DFT results

Within MACE-MPA-0 (machine-learned potential), Pu2Rh2In (space group P4/mbm) is found to have a volume of 21.3 Å³ per atom.
Within DFT-PBEsol, MnFeB8 (space group P2/m, No. 10) is found to have a formation energy of -0.28 eV per atom.